Simulation summary

We ran r2SCAN+rVV10 on thiophene adsorbed on bare NiSi(010), in the setting Pnma, whose b is the shortest axis (coverage 0.89 per nm², intact) (remark: the thin slab distorts; the surface is metastable, as it has a lower form) and found that its distortion energy of the surface on adsorption is 0.46 eV, its distortion energy of the adsorbate, E_dist,ads is 2.82 eV, its ΔE_int of the deformed adsorbate and slab is -5.59 eV and its nonlocal vdW term of the adsorption energy is -0.52 eV. We ran r2SCAN+rVV10 on RuCp2 adsorbed on α-cristobalite SiO2(101) with 2.4 OSiMe3 and 2.4 OH per nm² (coverage 0.61 per nm², intact) (remark: one of several forms of this termination) and found that its distortion energy of the surface on adsorption is 0.02 eV, its distortion energy of the adsorbate, E_dist,ads is 0.00 eV, its ΔE_int of the deformed adsorbate and slab is -0.51 eV and its nonlocal vdW term of the adsorption energy is -0.36 eV.